At the DFT (PBEsol) level, Zn impurity at the Σ9 (114)[1$\bar{1}$0] symmetric tilt grain boundary in body-centered cubic W (1 solute atom per 0.85 nm²) (remark: the same calculation in r2SCAN missed its lab check) shows a min E$_{seg}$ vs. substitutional solute in bulk W (E$_{seg}$ < 0: segregation favored) of -0.86 eV.